Compound & System & Theory & Remark & Result \\
\hline
amorphous SiO2 with 4.1 OH per nm² & HfCl4 adsorbed on a full inhibitor layer of (dimethylamino)trimethylsilane (bound by SiMe3(NMe2) + H* → SiC3H9* + C2H7N; 2.8 per nm²), less one molecule per cell,, 1.45 nm² cell & transition-state theory on ωB97M-V//r2SCAN+rVV10 & not checked against measurements; one patch of a glass that a learned potential made; the slab has a lower form; with estimated vibrations & Arrhenius activation energy of molecular desorption (250 °C) 1.06 eV; log10 of the rate constant of molecular desorption in s⁻¹ (150 °C) 4.8; log10 of the rate constant of molecular desorption in s⁻¹ (250 °C) 7.2; log10 of the rate constant of molecular desorption in s⁻¹ (350 °C) 8.8 \\
bare Ru(0001) & dichlorobis(cyclopentadienyl)hafnium adsorbed on a full inhibitor layer of acetylacetone (enol) (bound by Hacac → C5H7O2* + ½ H2; 2.5 per nm²), 1.57 nm² cell & transition-state theory on optB88-vdW//r2SCAN+rVV10 & not checked against measurements; with estimated vibrations & Arrhenius activation energy of molecular desorption (250 °C) 1.01 eV; log10 of the rate constant of molecular desorption in s⁻¹ (150 °C) 5.6; log10 of the rate constant of molecular desorption in s⁻¹ (250 °C) 7.9; log10 of the rate constant of molecular desorption in s⁻¹ (350 °C) 9.5 \\
non-crystalline Al2O3 with 7.2 surface OH groups per square nanometer & MoCl5 adsorbed on a full inhibitor layer of benzenethiol (bound by PhSH + OH* → C6H5S* + H2O; 2.7 per nm²), cell footprint 1.11 nm² & transition-state theory on r2SCAN+rVV10 & not checked against measurements; one patch of a glass that a learned potential made; the slab has a lower form; with estimated vibrations & Arrhenius activation energy of molecular desorption (400 °C) 1.58 eV; log10 of the prefactor of molecular desorption in s⁻¹ (400 °C) 19.4; log10 of the rate constant of molecular desorption in s⁻¹ (250 °C) 4.2; log10 of the rate constant of molecular desorption in s⁻¹ (400 °C) 7.6; log10 of the rate constant of molecular desorption in s⁻¹ (550 °C) 9.7 \\
amorphous Si3N4 film surface with NH2 and NH site densities of 4.3 and 4.3 nm⁻², respectively & H2 adsorbed on a full inhibitor layer of CF3COOH (bound by CF3COOH + NH2* → C2O2F3* + NH3; 3.4 per nm²), cell footprint 1.16 nm² & transition-state theory on optB88-vdW//r2SCAN+rVV10 & r2SCAN+rVV10 missed its lab check on layers' densities and losses; one patch of a glass that a learned potential made; the slab has a lower form & Arrhenius activation energy of molecular desorption (250 °C) 0.06 eV; log10 of the rate constant of molecular desorption in s⁻¹ (150 °C) 11.8; log10 of the rate constant of molecular desorption in s⁻¹ (250 °C) 12.0; log10 of the rate constant of molecular desorption in s⁻¹ (350 °C) 12.1; log10 of the rate constant of molecular desorption in s⁻¹ (450 °C) 12.1 \\